DFT results

formula, case, method, remark, reaction enthalpy at 298 K [kJ/mol]
gas-phase reaction HfCl4 + SiF(OSiH3)3 → HfCl3F + SiCl(OSiH3)3, second reactant: a molecular model of a fluoride; surface modeled: silica, r2SCAN-D4//ωB97X-D3(BJ), not checked against measurements, 27.8